Calculations on a polar o-phase (Pca21) HfO₂ (001) film with 6 layers of metal ions and vacuum on both sides (polar axis c, 1×2 cell, with 2 × (OH⁻ added on the positive face and H⁺ added on the negative face), doped with 1 La for Hf and 1 F for O per 52 Å² cell, dopants in the outermost cation layer at the polarization's negative face) with LDA on r2SCAN+rVV10 geometries (remark: the same calculation in r2SCAN+rVV10 missed its lab check) yield a segregation energy, E(La at site) − E(La at slab centre) of -1.780 eV per La.
With LDA on r2SCAN+rVV10 geometries, we obtain for a polar o-phase (Pca21) Hf₀.₅Zr₀.₅O₂ (100) film with 6 layers of metal ions and vacuum on both sides (polar axis c, Hf and Zr in alternate planes, 1×2 cell, bare, doped with 2 La for Hf and 1 O vacancy per 51 Å² cell, dopants in the outermost cation layer at the face with the lower vacuum level before doping) (remark: the same calculation in r2SCAN+rVV10 missed its lab check; the doped film is only metastable; the doped film is only metastable with the dopants in the middle) a segregation energy, E(La at site) − E(La at slab centre) of -1.390 eV per La.